Simulation summary

When Co₂Pt₂CuNi (space group No. 31) (2:2 superlattice) is calculated with EAM (force field), the volume per atom is 12.1 Å3/atom.
When LiAlPBr (space group No. 186) is calculated with PBE, the N(E) within ~0.4 eV of EF is 0.348 states/eV per atom.
We ran PET-OMat-S (machine-learned potential) on AgGaSTe (space group P3m1) and found that its C11 is 72.47 GPa, its C12 is 57.32 GPa, its C13 is 44.42 GPa, its C33 is 84.98 GPa, its C44 is -15.70 GPa and its highest Gamma-point phonon wavenumber of the calculated cell is 217.1 cm^-1.
We ran PBEsol on Eu₄SeSTe₂ (space group No. 123) (1:1 superlattice) and found that its net magnetization is 3.48 Bohr magnetons per atom.
We ran MACE-MPA-0 (machine-learned potential) on MnFeW₂Si₄ (space group No. 26) (2:2 superlattice) and found that its volume per atom is 13.1 Å3/atom.
We ran PBE+D3(BJ) on a 2D sheet of TiSe₂ (bilayer, 0° twist, Se over deeper-lying Se) and found that its vacuum work function is 5.33 eV.
We ran r²SCAN on 2H-WSe2 (space group P63/mmc) and found that its electron effective mass m* is 0.45 m0.
When a sheet of InSe (two layers, turned 180°, Se over In) is calculated with PBE+D4, the ionisation energy is 5.66 eV.
We ran WC on ordered Sn₀.₅Si₀.₅C (space group No. 115) and found that its calculated bandgap is 1.07 eV.
We ran PBE on Li2Cu2TiS4 (space group Cm) (2 + 2 superlattice) and found that its ρ is 3.083 g cm⁻³, its avg. NN distance rNN is 2.329 Å, its cell length a is 10.74 Å, its unit-cell edge length b is 7.945 Å, its lattice constant c is 8.008 Å and its cell angle beta (conventional cell) is 90.56 degrees.
When In₂GaAlAs₂P₂ (space group No. 6) (4:4 superlattice) is calculated with PBEsol, the volume per atom is 24.0 Å3/atom.
When ZrWN₂ (space group No. 164) (1:1 superlattice) is calculated with SevenNet-l3i5 (machine-learned potential), the E_f is -0.73 eV atom⁻¹.